Relaxed structures from a DFT study of the reaction SiH3CH3* → CH3* + SiH3* on Si-terminated NbSi2(10-12) precovered with 5.2 I per nm²

They can include metastable forms and reference structures, such as a clean host or a free molecule. Learned potentials proposed many of the starting structures, and made any amorphous part.

A slab (I8Nb27Si60), relaxed in rev-vdW-DF2 with the first 45 atoms held:
95
Lattice="14.3393 0 0 -4.658 10.7008 0 0 0 25" pbc="T T F"
Si 10.837 1.617 6
Si 6.56 2.243 6.037
Si -0.275 5.184 6
Si 9.787 5.81 6.037
Si 2.952 8.751 6
Si -1.325 9.377 6.037
Si 13.782 0.504 6.487
Si 2.67 4.071 6.487
Si 5.897 7.638 6.487
Nb 8.364 0.541 6.881
Si 4.105 1.081 6.863
Nb 11.592 4.108 6.881
Si 7.332 4.648 6.863
Nb 0.479 7.674 6.881
Si 10.559 8.215 6.863
Nb 0.284 2.986 7.313
Nb 3.511 6.553 7.313
Nb 6.738 10.12 7.313
Nb 1.702 0.082 7.744
Nb 4.929 3.648 7.744
Nb 8.156 7.215 7.744
Si 9.119 3.031 7.763
Si -1.993 6.598 7.763
Si 1.234 10.165 7.763
Si 12.238 1.901 8.138
Si 1.126 5.468 8.138
Si 4.353 9.035 8.138
Si 6.803 2.023 8.588
Si 2.526 2.649 8.626
Si 10.03 5.59 8.588
Si 5.753 6.216 8.626
Si -1.082 9.157 8.588
Si 8.981 9.783 8.626
Si 9.748 0.911 9.076
Si -1.364 4.478 9.076
Si 1.863 8.045 9.076
Nb 4.331 0.947 9.47
Si 0.071 1.487 9.451
Nb 7.558 4.514 9.47
Si 3.298 5.054 9.451
Nb 10.785 8.081 9.47
Si 6.525 8.621 9.451
Nb 10.589 3.393 9.901
Nb -0.523 6.96 9.901
Nb 2.704 10.526 9.901
Nb 12 0.506 10.303
Si 5.065 3.411 10.302
Nb 0.893 4.079 10.323
Si 8.326 7.01 10.316
Nb 4.118 7.637 10.298
Si -2.788 10.557 10.328
Si 8.226 2.287 10.688
Si 11.459 5.864 10.709
Si 0.346 9.416 10.709
Si 2.694 2.416 11.224
Si 12.829 3.066 11.158
Si 5.875 5.978 11.18
Si 1.756 6.683 11.155
Si 9.127 9.535 11.168
Si 4.962 10.158 11.151
Si 5.73 1.318 11.672
Si 9.001 4.86 11.664
Si -2.145 8.424 11.742
Nb 0.252 1.352 12.014
Nb 3.527 4.931 12.036
Nb 6.775 8.512 12.108
Si 10.418 1.874 12.185
Si 2.616 8.977 12.22
Si -0.697 5.423 12.258
Nb 3.331 0.222 12.434
Nb 6.553 3.753 12.373
Nb 9.802 7.327 12.397
Nb 7.975 0.83 12.814
Nb 11.202 4.405 12.845
Si 12.213 0.401 12.931
Si 1.098 3.657 12.94
Si 4.439 7.405 12.933
Nb 0.093 7.972 12.868
Si 4.217 2.676 13.135
Si 7.376 6.106 13.057
Si -3.685 9.803 13.094
Si 8.822 3.156 13.5
Si 1.59 5.907 13.45
Si 0.976 10.324 13.457
Si 13.007 2.739 13.748
Si -2.26 6.764 13.726
Si 5.311 10.107 13.743
I 8.27 8.019 14.728
I 2.324 0.045 15.19
I 6.704 0.711 15.507
I 9.975 4.095 15.527
I 1.328 7.322 15.564
I -0.816 2.373 16.211
I -2.414 7.098 16.282
I 5.56 9.852 16.287
